Computed values

CaLa2Se4 (P2/m), neutral H interstitial, 28-atom cell, from the pure elements / r2SCAN+D4 / formation energy: 1.34 eV
SrYBS4 (P21/m), neutral B vacancy, 28-atom cell, from the pure elements / r2SCAN+D3(BJ)-ATM / formation energy: 3.75 eV